First-principles data

We ran HSE06 hybrid DFT on ordered Cd0.4Zn0.6O [Cm] (under uniaxial strain of +1.2% in the [100] direction) and found that its lattice constant a is 11.38 Å, its cell parameter along the b axis is 3.347 Å, its lattice parameter c is 8.265 Å, its density is 6.151 g cm⁻³, its average nearest-neighbor distance is 2.020 Å and its shortest bond length from Zn to its first coordination sphere is 1.966 Å.